{"compound": "ferroelectric Pca21 HfO2 with the Y_Hf–V_O pair at a head-to-tail 90° (011) domain wall", "system": "a twin that exchanges b and c, by the operation (a,c,b), charge +1, defect at (0, 0, 0) and (0.25, -0.25, -0.25) of the non-polar parent's cell, 3-fold O site, one defect per 74 Å² of wall", "method": "r²SCAN on r²SCAN+rVV10 geometries", "remark": "not checked against measurements; the periodic cell distorts the wall's potential step; the wall slides freely from some places; uncorrected for its images' field, which can attract the wall", "binding energy to the wall (positive if they attract) [eV]": 0.666}
{"compound": "amorphous phase of In-Ga-Zn-O with 10:1:1 cation stoichiometry", "system": "In atom (with a share of the trapped electrons; neighbours O at 2.12, 2.15 and 2.16 Å; nearest metal In at 2.87 Å; 1.53 Å from the defect) at an O vacancy (charge 0; the missing O was bonded to 3 In; nearest metals In at 1.5 Å, In at 1.9 Å, In at 2.6 Å, In at 3.0 Å and In at 3.5 Å)", "method": "LAK ΔSCF on r²SCAN geometries", "remark": "not checked against measurements; a learned potential made the glass", "core-level In 3d binding-energy shift (relative to its element's mean in the defect-free film) [eV]": 0.17}
{"compound": "(41-53) twin boundary in Mg-type Ru", "method": "r²SCAN", "radius of the largest interstitial hole, to the nearest nucleus [Å]": 2.22}
{"compound": "aqueous reaction with reactants HF and SiHF2(SiH3) and products SiF3(SiH3) and H2", "system": "purely implicit solvation in pure water, undissociated molecules at 1 M", "method": "DLPNO-CCSD(T)/CBS//B3LYP-D4 plus ωB97M-V/SMD solvation", "remark": "checked against only a few measurements; the continuum hydrates HF too weakly", "Gibbs energy of reaction at 25 °C [kJ/mol]": -121.9}
{"compound": "Ti-site co-substituted CaTiO3 perovskite (1 Ga + 1 Nb, 8-f.u. cell)", "system": "lowest-energy configuration found, zero stress, space group P1, pseudocubic axes a ≤ b ≤ c, single-domain response at 0 K and constant strain", "method": "DFT-LDA", "remark": "the same calculation in r2SCAN+rVV10 missed its lab check; functionals disagree on how polar it is; the cell is polar, so this may be a frozen ferroelectric's response; r2SCAN+rVV10 overestimates undoped CaTiO3's permittivity", "lowest principal static permittivity": 154, "middle principal static permittivity": 166, "highest principal static permittivity": 228}
{"compound": "Al–Sb bond cleavage in Al(OH)2(H2O)-SbH2 (a cluster model of AlSb) by HF in aqueous solution", "system": "microsolvated by 3 extra waters, 1 mol/L etchant, metal binds the entering ligand first", "method": "LC-ωPBE-D3(BJ)/SMD//B3LYP-D4", "remark": "this method missed its lab check; includes the metal's uptake of water; the metal may hold too few waters", "Gibbs energy of the product complex relative to the separated reactants (25 °C) [kJ/mol]": -112.0}
{"compound": "thermal ALD of TiSi2 on Si-terminated C54-TiSi2(111) from Ti(CH3)2Cp2, then Si2Cl6, then H2", "system": "doses: 10 Pa for 2 s then 100 Pa for 10 s then 100 Pa for 10 s, with 5 s purges", "method": "a mean-field microkinetic model on optB88-vdW//rev-vdW-DF2 (worse than guessing on published processes)", "remark": "this model missed its lab check; the model has no sink for the precursor's carbon, so any that stays limits growth; saturation is unsure, as dense layers rebuild the surface; no growth of TiSi2, with solid SiC favoured; that may be false, as this functional puts deposition too far uphill", "net Si growth per cycle (200 °C) [atoms/nm²]": 0.00, "net Ti growth per cycle (200 °C) [atoms/nm²]": 0.00, "net Si growth per cycle (400 °C) [atoms/nm²]": 0.0076, "net Ti growth per cycle (400 °C) [atoms/nm²]": 0.00}
{"compound": "bcc W(110) / 1 atomic plane of bcc Ta(110) / bcc W(110) junction", "system": "lowest layer listed first, strain within 2.7%, close-packed rows parallel", "method": "PBEsol + Landauer transport", "remark": "the same calculation in r2SCAN missed its lab check on sharp joins of pure metals; an idealized interface", "specific resistance [fΩ m²]": 0.706, "mean electron reflection probability [%]": 38.0, "Landauer conductance per area [×10¹⁵ S/m²]": 0.5382}